Calculated properties

InTi2Hf2 [Pmmm], (001) in-plane biaxial strain of +2%, no out-of-plane cell relaxation; PET-OMAD-S (machine-learned potential); strain energy: 10.24 meV/atom; mean in-plane stress (negative in compression): 4.047 GPa